We ran r2SCAN+D3(BJ)-ATM on Ga2Se2S (space group Cm) and found that its electron effective mass m* is 0.20 m_0. When ThOHBr (space group R-3m) is calculated with rVV10, the electron effective mass m* is 2.71 m_0. We ran DFT-r2SCAN on CaZn3Se3Te (space group R3m) and found that its electron effective mass m* is 0.16 m_0. When CsNaOsO4 (space group I-4) is calculated with DFT-r2SCAN (remark: doubtful: two programs disagree under PBEsol), the electron effective mass m* is 4.31 m_0.